Computed values

Q: What does DFT-PBEsol give for a Ta monomer at a close-packed step on Pt(100) (remark: the same calculation in r2SCAN+rVV10 missed its lab check on barriers; the adatom is metastable, as it's lower once it enters or rearranges the surface)?
A: The upper-terrace diffusion barrier (hopping) is 2.054 eV, the diffusion barrier for hopping along the lower step edge is 1.100 eV, the descent saddle-point energy for the hop mechanism, relative to the upper-edge adsorption site is 2.377 eV, the ΔE_ES for the hopping mechanism, E_TS(descent) − E_TS(terrace) is 0.606 eV, the push-out barrier for step descent, from the upper edge is 0.205 eV and the additional step-edge barrier for exchange descent, taken as descent saddle energy minus terrace saddle energy is -1.567 eV.